Simulation summary

TlPbCuSiO₄ (space group P2₁/c), temperature: 300 | Boltzmann equation in PET-MAD, on a structure that the potential relaxed and DFT didn't | direction-averaged lattice thermal conductivity at 300 K from the phonon BTE with a machine-learning interatomic potential 0.55 W m-1 K-1 | phonon thermal conductivity in the direction of highest conductivity at 300 K from Boltzmann transport calculations with an ML potential 0.65 W m-1 K-1 | Boltzmann-transport lattice thermal conductivity κl along the poorest-conducting direction at 300 K from a machine-learned force field 0.43 W m-1 K-1 | ratio of maximum to minimum directional lattice thermal conductivity at 300 K from the Boltzmann transport equation with a machine learning interatomic potential 1.51 | average lattice thermal conductivity without isotope scattering at 300 K from the Boltzmann transport equation with a machine-learned interatomic potential 0.55 W m-1 K-1 | avg. phonon linewidth/frequency (300 K, BTE, ML potential) 5.96 %
CaYSbTe (space group P4/mmm), temperature: 300 | Boltzmann equation in PET-MAD, on a structure that the potential relaxed and DFT didn't | direction-averaged lattice thermal conductivity at 300 K from the phonon BTE with a machine-learning interatomic potential 8.11 W m-1 K-1 | phonon thermal conductivity in the direction of highest conductivity at 300 K from Boltzmann transport calculations with an ML potential 8.36 W m-1 K-1 | Boltzmann-transport lattice thermal conductivity κl along the poorest-conducting direction at 300 K from a machine-learned force field 7.62 W m-1 K-1 | ratio of maximum to minimum directional lattice thermal conductivity at 300 K from the Boltzmann transport equation with a machine learning interatomic potential 1.10 | average lattice thermal conductivity without isotope scattering at 300 K from the Boltzmann transport equation with a machine-learned interatomic potential 8.25 W m-1 K-1 | avg. phonon linewidth/frequency (300 K, BTE, ML potential) 1.48 %
titanium niobium sulfide (TiNbS₄) (space group P3̄m1) | r²SCAN+rVV10 | density 3.85 g/cm³ | formation energy ΔEcp relative to the most competing phases 21 meV atom⁻¹ | atomization energy per atom 5.35 eV/atom | electronic DOS g(EF) 0.39 per eV per atom
zirconium silicide (ZrSi₂) (space group P4₂/nmc), (101) slab | r2SCAN | WF 4.50 eV; vs expt.: ZrSi2 (Cmcm): work function = 3.95 eV
Li₃MgGeP₃ (space group Cc), (221̄) slab | r2SCAN (remark: may be polar) | E_surf 0.74 J m-2
Hg2CdZnS4 (space group I-4) | HSE06 | calculated band gap 1.45 eV
MoSi₂N₄ (space group R3m) | r2SCAN | shear modulus 69 GPa | Young modulus 170 GPa
ScZrSbTe (space group Pmma) | r²SCAN+rVV10 | magnetic moment 0.00 μB per atom
beryllium platinum telluride (Be₃PtTe₄) (space group P4₂/mmc) | r²SCAN+rVV10 | magnetic moment 0.00 μB per atom
Mn3ScO6 (space group P-1) | r2SCAN | ΔHf -2.51 eV/atom
Zr₂PTe₂ (space group R3̄m) | r²SCAN+D4, for the best-conducting or the mean polarisation (remark: above a zero of ε1 at 1.35 eV that is too damped to count) | first plasmon energy Ep (best-conducting or mean polarisation) 17.91 eV
HfSe (space group R-3m) | rev-vdW-DF2 | magnetic moment 0.00 μB per atom
SbBrF₂ (space group P2₁) | r²SCAN+D4 | V/N 23.5 Å³ per atom
Ba₂La₂HfTi₃O₁₀N₂ (space group P1) | Meep, on r²SCAN with the gap of HSE06 | wire-grid polarizer extinction ratio at 193 nm 36.8 dB | 193 nm transmittance as a wire-grid polarizer 27 %
ordered Mg₂.₇₅Hg₀.₂₅As₂ (space group C2) | r²SCAN+rVV10 | Young modulus 74 GPa
rhodium boride (Rh₂B) (space group P6₃/mmc) | r2SCAN | bulk modulus B 257 GPa
monoclinic Ca₂Nb₂O₇ | HSE06 | calculated band gap 4.61 eV; vs expt.: Ca2Nb2O7 (phase not stated): band gap = 4.3 eV (powder)
LiAuGe₂Cl₆ (space group Pa3̄) | DD-r²SCANH with spin-orbit coupling | calculated band gap 5.76 eV
zirconium aluminum carbide (Zr₁₀Al₉C₁₆) (space group P6₃/mmc) | PBEsol | V/N 12.1 Å³ per atom
tungsten boride (W₃B₄) (space group Cmmm) | PBEsol | density 13.90 g/cm³ | formation energy ΔEcp relative to the most competing phases 189 meV atom⁻¹ | electronic DOS g(EF) 0.39 per eV per atom
SrPb₂SeS₂ (space group Immm), start: r²SCAN, carriers: holes | G0W0@r²SCAN | G0W0 hole effective mass along the lightest direction 0.26 mₑ | mh* (G0W0, heaviest direction) 0.43 mₑ | assured valence-band density of states effective mass in the G0W0 approximation 0.43 mₑ | G₀W₀ valence-band complexity factor 3.2 | assured hole Fermi-surface complexity factor Nv*K* at the G₀W₀ level 1.7
MgIn2Se2I2 (space group R-3m) | r²SCAN+rVV10 | ΔHf -0.89 eV/atom
vanadium oxide (V₂O₅) (space group Pnma) | r²SCAN+rVV10 | magnetic moment 0.00 μB per atom
CoV2Se4 (space group C2/m) | r2SCAN | ΔHf -0.79 eV/atom
PtSe2 (space group R-3m), (0001) surface | r²SCAN+D4 | E_surf 0.15 J m-2
TlNbI₃Br₂Cl (space group P1) | r²SCAN+rVV10 | magnetic moment 0.00 μB per atom
lanthanum indium antimonide (LaInSb₂) (space group P2₁/m), (001) slab | r²SCAN+rVV10 | E_surf 0.79 J m-2
Sn₃Te₂Se (space group Pnma), temperature: 300 | r²SCAN+rVV10 | r2SCAN Boltzmann-transport lattice thermal conductivity κl along the best-conducting direction at 300 K 1.63 W m-1 K-1 | directionally averaged lattice thermal conductivity κl at 300 K for a monoisotopic composition (Peierls–Boltzmann equation, r2SCAN) 1.00 W m-1 K-1 | Γ_4ph/Γ_total of heat-carrying phonons at 300 K (r2SCAN, BTE) 15.9 % | cutoff MFP giving half of the total lattice thermal conductivity at 300 K by the BTE with the r2SCAN meta-GGA 14.2 nm | phononic thermal conductivity κph parallel to the crystallographic a axis at 300 K from the BTE at the r2SCAN level 0.56 W m-1 K-1 | κph(300 K) parallel to b from the Peierls–Boltzmann equation at the r²SCAN level 1.63 W m-1 K-1
lithium uranium fluoride (Li₃UF₆) (space group Cmcm), compare: mixture | PBEsol | V0 (PBEsol) 10.47 Å³ per atom | PBEsol formation enthalpy ΔHf at 0 K -3.039 eV/atom | maximum local magnetic moment (PBEsol) 2.50 Bohr magnetons
Cs3CuSiTe4 (space group P212121) | HSE06 | calculated Eg^dir 2.24 eV | calculated electronic band gap Eg with SOC included 2.11 eV | density 4.45 g/cm³ | formation energy ΔEcp relative to the most competing phases 22 meV atom⁻¹
ruthenium aluminum silicide (Ru₄AlSi₃) (space group R3̄m) | r2SCAN | V/N 12.5 Å³ per atom
TaV5Si2 (space group P-4m2) | r2SCAN | ΔHf -0.44 eV/atom